DFT results

1. LaNiAsO6 [P-6c2]: r2SCAN magnetic moment 0.0 μB per atom
2. ordered Ba0.5Sr0.5O [R-3m]: HSE06 magnetic moment 0.0 μB per atom
3. MoO3 [C2]: r2SCAN+U magnetic moment 0.0 μB per atom
4. FeNi4 [I4/m]: r2SCAN magnetic moment 1.2 μB per atom; vs experiment: Ni0.8Fe0.2 (alloy, Fm-3m): saturation moment per atom 1 μB
5. Co3Ge3Si4 [Im-3m]: r2SCAN magnetic moment 0.0 μB per atom
6. LuWC2 [R-3m]: r2SCAN magnetic moment 0.0 μB per atom
7. MgSi2B2 [P-3m1]: LDA magnetic moment 0.0 μB per atom
8. ZrV [Pm-3m]: r2SCAN magnetic moment 0.0 μB per atom
9. HgNi3O2(TeO3)2 [R-3m]: r2SCAN+U magnetic moment 0.0 μB per atom
10. Zn4P6N12S [I-43m]: r2SCAN magnetic moment 0.0 μB per atom
11. ordered In0.8Ga0.2P [Cmc2_1]: HSE06 magnetic moment 0.0 μB per atom
12. Y2AlSi [Amm2]: PBEsol magnetic moment 0.0 μB per atom